Computed values

- Ni<sub>4</sub>SnU in No. 216: DFT (r2SCAN) near-Fermi-level density of states (DOS, window half-width ≈ 0.4 eV) 1.071 states/eV per atom, spin polarization near E<sub>F</sub> 39.58 %, maximum atom-resolved spin moment 1.441 Bohr magnetons
- GdCu in Pm-3m, (110) surface, 9.7 Å film: HSEsol theoretical energy band gap 0.00 eV
- CuI<sub>2</sub>O<sub>6</sub> in No. 11, neutral oxygen monovacancy (V<sub>O</sub>) (site 3 of 4), 36-atom cell, from the pure elements: HSE06+D3(BJ) (remark: doubtful: it includes the strain energy of another functional's geometry) E<sub>f</sub> 1.95 eV
- Sn3S4Se2 in C2/m, sheet, 1 layer: rev-vdW-DF2 ionization potential (IP) 6.34 eV
- Br<sub>2</sub>SeSr<sub>2</sub> in No. 166, atomically thin sheet, 1 layer: HSE06+D3 ionization potential (IP) 7.38 eV
- ScZr12Al3 in P4/mmm, neutral Zr vacancy (site 1 of 5), 32-atom cell, from the pure elements: DFT-PBEsol E<sub>f</sub> 2.23 eV
- Ag<sub>3</sub>Ni<sub>5</sub> in No. 69: EAM (force field) G<sub>VRH</sub> 30.05 GPa, Young's modulus E in the Hill approximation 83.28 GPa, maximum phonon frequency at Γ (simulation cell) 242.4 cm-1, Poisson's ratio ν<sub>H</sub> in the Hill approximation 0.386, polycrystalline longitudinal sound velocity 4.170 km s⁻¹, transverse wave speed c<sub>T</sub> in a polycrystalline solid 1.799 km s⁻¹
- CdK<sub>2</sub>P<sub>2</sub>Rb<sub>2</sub> (11-20) surface in No. 166, 5.8 Å film: hybrid DFT (HSE06) ionization potential (IP) 2.21 eV
- ScNi2B2C in I4/mmm, (100) surface, 8.4 Å film: hybrid DFT (HSE06) near-Fermi-level density of states (DOS, window half-width ≈ 0.2 eV) 0.462 states/eV per atom
- wolframite-type zinc molybdenum oxide (1 1 0) surface, 7.2 Å film: DFT-PBEsol γ<sub>surf</sub> 0.60 J m⁻²
- Se<sub>4</sub>Ti<sub>5</sub> in No. 87, titanium-site tin (Sn<sub>Ti</sub>) (7-fold site), 1 in 15: DFT-PBEsol near-Fermi-level density of states (DOS, window half-width ≈ 0.4 eV) 0.672 states/eV per atom
- Al2WO6 in P-31m, (11-20) surface, 4.8 Å film: DFT (r2SCAN) ionization potential (IP) 7.78 eV
- AlInMg<sub>4</sub>Pt<sub>2</sub> (11-20) surface in No. 187, 6.7 Å film: DFT-PBEsol theoretical energy band gap 0.00 eV
- RhTa (1 0 1) surface in No. 123, 18.2 Å film: r2SCAN+SOC near-Fermi-level density of states (DOS, window half-width ≈ 0.2 eV) 0.722 states/eV per atom
- Hf<sub>10</sub>Sb<sub>4</sub>SnV in No. 5, hafnium-site zirconium (Zr<sub>Hf</sub>) (6-fold site), 1 in 20: optB86b-vdW near-Fermi-level density of states (DOS, window half-width ≈ 0.4 eV) 0.821 states/eV per atom
- CoSn<sub>4</sub> (1 1 0) surface in No. 142, 6.5 Å film: HSE12 (remark: doubtful: it includes the strain energy of another functional's geometry) γ<sub>surf</sub> 0.77 J m⁻²
- SrAg2Bi2 in P4/nmm, (100) surface, 4.7 Å film: DFT (LDA) near-Fermi-level density of states (DOS, window half-width ≈ 0.2 eV) 0.297 states/eV per atom
- GeNi<sub>6</sub>Zn in No. 123: DFT-PBEsol magnetization M 0.18 μ_B/atom
- Pb<sub>3</sub>O<sub>4</sub> (trilead tetraoxide) in No. 55, lead-site manganese (Mn<sub>Pb</sub>) (site 2 of 2), 1 in 12: r2SCANh (remark: doubtful: the moment doesn't fit the electron count, so bands are partly filled on this k-mesh) theoretical width of the largest electronic gap close to E<sub>F</sub> 1.309 eV, theoretical occupied-unoccupied gap 0.000 eV, net spin magnetization integrated over the cell 4 Bohr magnetons, maximum atom-resolved spin moment 3.649 Bohr magnetons [expt.: undoped Pb3O4 (red lead, P42/mbc): band gap 2.14 eV]
- OY<sub>4</sub> in No. 221, neutral oxygen monovacancy (V<sub>O</sub>), 35-atom cell, Y-rich: DFT-PBEsol E<sub>f</sub> -0.04 eV
- InSSe<sub>2</sub>Y in No. 8: AK13 electron effective mass 0.32 m0
- Cd<sub>2</sub>HgMg<sub>2</sub>S<sub>5</sub> in No. 8: OFR2 electron effective mass 0.19 m0
- ZrNiInSe3 in Cmcm, Co substituting for Ni, 1 in 6: hybrid DFT (HSE06) (remark: doubtful: the run may have ended in a false, metastable or unconverged electronic or spin state) net spin magnetization integrated over the cell 7 Bohr magnetons
- AlGa<sub>2</sub>NP<sub>2</sub> in No. 8, neutral gallium-on-aluminum antisite defect (Ga<sub>Al</sub>) (next to 1 N), 36-atom cell, from the pure elements: r2SCAN-L (remark: doubtful: it includes the strain energy of another functional's geometry) E<sub>f</sub> 0.52 eV